At the DFT-PBEsol level, BaHgSn [P-6m2] shows a B$_{0}$ of 37 GPa.